Computed values

compound, space group, theory, remark, result
Ag2HgGeS4, I-42m, r²SCAN with HSE06 band edges, -, p-type Fermi-level pinning energy relative to the valence band maximum 0.39 eV; n-type doping limit below the CBM 0.08 eV
strontium dihydroxide (Sr(OH)2), Pnma, r²SCAN with HSE06 band edges, only lower bounds, p-type Fermi-level pinning energy relative to the valence band maximum 1.66 eV; n-type doping limit below the CBM 1.54 eV
barium dioxide (BaO2), C2/c, r²SCAN with HSE06 band edges, only lower bounds, p-type Fermi-level pinning energy relative to the valence band maximum 0.10 eV
tetragonal scheelite BiVO4, I41/a, r²SCAN with HSE06 band edges, only lower bounds, p-type Fermi-level pinning energy relative to the valence band maximum 1.28 eV; n-type doping limit below the CBM 0.26 eV
zirconium(IV) oxide (ZrO2), Pca2_1, r²SCAN with HSE06 band edges, only lower bounds, p-type Fermi-level pinning energy relative to the valence band maximum 1.11 eV; n-type doping limit below the CBM 0.01 eV
Bi6TeO12, R-3, r²SCAN+rVV10 with HSE06 band edges, -, p-type Fermi-level pinning energy relative to the valence band maximum 0.86 eV; n-type doping limit below the CBM 1.26 eV
YAuS2, R-3m, r²SCAN+rVV10 with HSE06 band edges, -, p-type Fermi-level pinning energy relative to the valence band maximum 0.12 eV; n-type doping limit below the CBM 1.29 eV
ordered CdGe0.5Si0.5P2, I-4, r²SCAN with HSE06 band edges, -, p-type Fermi-level pinning energy relative to the valence band maximum 0.01 eV; n-type doping limit below the CBM 0.27 eV
Ag2CdSiTeSe3, Cm, r²SCAN+rVV10 with HSE06 band edges, -, p-type Fermi-level pinning energy relative to the valence band maximum 0.05 eV; n-type doping limit below the CBM 0.55 eV
diantimony trisulfide (Sb2S3), C2/m, r²SCAN+rVV10 with HSE06 band edges, -, p-type Fermi-level pinning energy relative to the valence band maximum 0.40 eV; n-type doping limit below the CBM 0.49 eV
In3AlAs4, P-43m, r²SCAN+rVV10 with HSE06 band edges, -, p-type Fermi-level pinning energy relative to the valence band maximum -0.38 eV; n-type doping limit below the CBM -0.76 eV
CsErCdTe3, Cmcm, r²SCAN+rVV10 with HSE06 band edges, -, p-type Fermi-level pinning energy relative to the valence band maximum -0.33 eV; n-type doping limit below the CBM 0.46 eV
Cu2MgSiTe3S, Cm, r²SCAN+rVV10 with HSE06 band edges, -, p-type Fermi-level pinning energy relative to the valence band maximum -0.13 eV; n-type doping limit below the CBM 1.02 eV
BeSeO3·H2O, P212121, r²SCAN with HSE06 band edges, only lower bounds, p-type Fermi-level pinning energy relative to the valence band maximum 1.23 eV; n-type doping limit below the CBM 2.56 eV
IrSbS, Pbca, r²SCAN with HSE06 band edges, -, p-type Fermi-level pinning energy relative to the valence band maximum -0.48 eV; n-type doping limit below the CBM -0.37 eV
RhSbS3, Pnma, r²SCAN with HSE06 band edges, only lower bounds, p-type Fermi-level pinning energy relative to the valence band maximum 0.18 eV; n-type doping limit below the CBM 0.22 eV
CuZn2AlS4, I-42m, r²SCAN with HSE06 band edges, -, p-type Fermi-level pinning energy relative to the valence band maximum 0.44 eV; n-type doping limit below the CBM 1.15 eV
ordered CdTe0.25Se0.5S0.25, I-42m, r²SCAN+rVV10 with HSE06 band edges, -, p-type Fermi-level pinning energy relative to the valence band maximum -0.08 eV; n-type doping limit below the CBM -0.78 eV
Ca2Sb2S5, P2_1/c, r²SCAN+rVV10 with HSE06 band edges, only lower bounds, p-type Fermi-level pinning energy relative to the valence band maximum 0.12 eV; n-type doping limit below the CBM 0.57 eV
AuInS, P2_1/c, r²SCAN with HSE06 band edges, -, p-type Fermi-level pinning energy relative to the valence band maximum 0.15 eV; n-type doping limit below the CBM -0.60 eV
KBaYSi2O7, P2_1/c, r²SCAN with HSE06 band edges, only lower bounds, p-type Fermi-level pinning energy relative to the valence band maximum 1.57 eV; n-type doping limit below the CBM 1.46 eV
ordered Hg0.25Cd0.75Te, I-42m, r²SCAN+rVV10 with HSE06 band edges, -, p-type Fermi-level pinning energy relative to the valence band maximum -0.22 eV; n-type doping limit below the CBM -0.13 eV
Au3SnP7, P2_1/m, r²SCAN with HSE06 band edges, -, p-type Fermi-level pinning energy relative to the valence band maximum -0.68 eV; n-type doping limit below the CBM -0.33 eV
fergusonite lutetium orthotantalate, C2/c, r²SCAN with HSE06 band edges, only lower bounds, p-type Fermi-level pinning energy relative to the valence band maximum 1.28 eV; n-type doping limit below the CBM 0.57 eV
ordered InAs0.5P0.5, P-4m2, r²SCAN+rVV10 with HSE06 band edges, -, p-type Fermi-level pinning energy relative to the valence band maximum -0.53 eV; n-type doping limit below the CBM -1.05 eV
zirconium nickel stannide half-Heusler, -, r²SCAN with HSE06 band edges, -, p-type Fermi-level pinning energy relative to the valence band maximum -0.43 eV; n-type doping limit below the CBM -1.05 eV
tetragonal strontium magnesium tungstate, -, r²SCAN with HSE06 band edges, only lower bounds, p-type Fermi-level pinning energy relative to the valence band maximum 1.46 eV; n-type doping limit below the CBM -0.15 eV
boron nitride (BN), P6_3/mmc, r²SCAN+rVV10 with HSE06 band edges, "The perfect crystal gains by a distortion that a defect or a carrier set off in another calculation, so it is probably unstable at 0 K, and these numbers are for the undistorted form", p-type Fermi-level pinning energy relative to the valence band maximum -2.47 eV
Ga2SiS, I-42d, r²SCAN with HSE06 band edges, -, p-type Fermi-level pinning energy relative to the valence band maximum 0.49 eV; n-type doping limit below the CBM 0.57 eV
CuInSiS4, I-4, r²SCAN with HSE06 band edges, -, p-type Fermi-level pinning energy relative to the valence band maximum 0.39 eV; n-type doping limit below the CBM 0.71 eV
LiHo3Ge2O8F2, C2/c, r²SCAN with HSE06 band edges, only lower bounds, p-type Fermi-level pinning energy relative to the valence band maximum 2.68 eV; n-type doping limit below the CBM 1.79 eV
Y2O2Te, I4/mmm, r²SCAN with HSE06 band edges, -, p-type Fermi-level pinning energy relative to the valence band maximum -0.06 eV; n-type doping limit below the CBM -1.60 eV